Simulation summary

Compound; Symmetry; Case; Theory; Remark; Result; experimental value
trigonal SnGe6Si; P3m1, trigonal; -1.5% uniaxial strain along [0001]; GGA-PBEsol; -; "energy relative to the unstrained cell 2.396 meV/atom; uniaxial stress, positive in tension -2.098 GPa"; -
orthorhombic titanium dioxide; Pnma, orthorhombic; -; MACE-MPA-0 (machine-learned potential); doubtful; energy relative to the rutile structure -34.70 meV/atom; -
perovskite potassium iron(II) fluoride; -; -; r²SCAN; not the ground state; net magnetic moment 0.0 μB/atom; -
orthorhombic Pb3ZrTi2O9; Pmm2, orthorhombic; +2% biaxial strain in the (001) plane; GLLB-SC; doubtful; hole mass (harmonic mean over directions) 0.664 m_e; -
tetragonal Ti2MnFe; P4/mmm, tetragonal; +0.75% biaxial strain in the (001) plane; DFT-LDA; -; "density of states within about 0.2 eV of the Fermi level 0.699 states/eV per atom; mean Fermi velocity 3.571 10⁵ m/s; spin polarisation near the Fermi level -31.17 %; largest spin moment on one atom 0.597 μB"; -
monoclinic HfZr2TiO8; Cm, monoclinic; at 12 GPa; GGA-PBE; -; "lattice constant a 10.84 Å; lattice constant b 3.924 Å; lattice constant c 7.827 Å; density 5.745 g/cm³; mean distance to the nearest neighbour 1.983 Å; shortest distance from Hf to its first shell of neighbours 2.005 Å"; -
elpasolite cesium sodium indium chloride; -; +1.6% biaxial strain in the (001) plane; GGA-PBEsol; -; volume 30 Å³/atom; -
PbTe; Fm-3m; -; DFT-LDA; -; bulk modulus 49 GPa; bulk modulus 41 GPa (rock-salt)
rhombohedral silver orthoborate; R32, rhombohedral; -; r²SCAN; doubtful: the average over energy may be far from the value at the Fermi level itself, and can even change the other way; density of states within about 0.2 eV of the Fermi level 0.204 states/eV per atom; -
Mn2ZrTiO6; R3; -1.5% biaxial strain in the (0001) plane; DFT-LDA; -; theoretical band gap 0.9 eV; -
Fe3CoPdNi7; Pmm2; +1.5% biaxial strain in the (001) plane; GGA-PBEsol; -; volume 11 Å³/atom; -
orthorhombic Ge2NF; Pmn2_1, orthorhombic; -; DFT-LDA; "doubtful; without LO-TO splitting"; highest zone-center phonon frequency 604 cm-1; -